Simulation summary

Compound & Symmetry & Case & Functional & Remark & Enthalpy of formation [eV atom⁻¹] \\
\hline
TiCaSiGeO$_7$ & P1 & - & DFT-PBEsol & - & -2.75 \\
In$_3$P$_2$Sb & I4/mmm & - & DFT-HSE06 & - & 0.06 \\
Ga$_2$Ni$_3$IrMn$_2$ & P-4m2 & - & mBEEF & doubtful: it includes the strain energy of another functional's geometry & -0.45 \\
AlSH & P1 & - & DFT (LDA) & doubtful: it includes the strain energy of another functional's geometry & -0.64 \\
SnAl$_2$MnO$_6$ & R3 & - & DFT (LDA) & doubtful: it includes the strain energy of another functional's geometry & -2.50 \\
Ru$_3$MoTi$_4$ & P4/mmm & - & RPA@r2SCAN & - & -0.57 \\
LaAlC & Cmcm & - & DFT-r2SCAN & - & -0.36 \\
CuLaO$_3$ & Ama2 & - & DFT-PBEsol & - & -2.11 \\
WCaSe$_4$ & P2/c & - & DFT-PBEsol & - & -0.69 \\
InNi$_4$Au & Cmmm & - & DFT-PBEsol & - & -0.02 \\
Ni$_5$Ti & F-43m & - & SOGGA & - & -0.24 \\
Al$_3$BN$_2$P$_2$ & P3m1 & - & RPA@r2SCAN & - & -0.81 \\
Ba9Te2SeC9 & P-62m & - & SevenNet-l3i5 (machine-learned potential) & - & -0.57 \\
PdS$_5$ & C2/m & - & WC & doubtful: it includes the strain energy of another functional's geometry & -0.04 \\
Mg6Se5S & P-62m & - & DFT-PBEsol & - & -1.29 \\
GaRu$_3$Ge$_2$ & P6/mmm & P6/mmm order with 30% unlike pairs & r2SCAN+SOC & doubtful: it includes the strain energy of another functional's geometry & 0.02 \\
Ni$_6$PdPt$_2$Mn$_3$ & Pmm2 & - & DFT-PBEsol & - & -0.15 \\
GaInPSb & R3m & - & DFT-PBEsol & doubtful: it includes the strain energy of another functional's geometry & -0.06 \\
Al$_6$CrTi & P4/mmm & - & DFT-PBEsol & - & -0.27 \\
In$_2$MgSe$_2$Te$_2$ & C2 & - & DFT-HSE06 & - & -0.75 \\
Lu6Bi2O & Fm-3m & - & DFT-PBEsol & - & -0.84 \\
TaCsH$_6$ & R-3 & - & DFT-r2SCAN & - & 0.39 \\
Nb3MoRu2 & P4/mmm & - & DFT (LDA) & - & -0.19 \\
GaInCo$_2$Ir$_2$Hf$_2$ & P-4m2 & - & OFR2 & doubtful: it includes the strain energy of another functional's geometry & -0.49 \\
ordered PbS$_{0.4}$Te$_{0.6}$ & R-3m & - & DFT-r2SCAN & - & -0.56 \\
ordered Hf$_{0.125}$Zr$_{0.875}$Si & Cm & - & PET-OMAD-S (machine-learned potential) & - & -1.01 \\
Ga3Al5N7As & P3m1 & - & DFT-PBEsol & - & -1.00 \\
Co$_4$Cu$_5$Pt & P3m1 & - & DFT-r2SCAN & doubtful: it includes the strain energy of another functional's geometry & 0.07 \\
tetragonal RuBi$_4$Cl$_2$ & I4/m, no. 87 & - & rev-vdW-DF2 & - & -0.43 \\
La2Pd2Au3 & C2/m & - & DFT (LDA) & doubtful: it includes the strain energy of another functional's geometry & -0.74 \\
Pd$_5$La & F-43m & - & DFT-PBEsol & - & -0.47 \\
Au$_2$MgSiS$_2$Se$_2$ & C2 & - & DFT-r2SCAN & - & -0.58 \\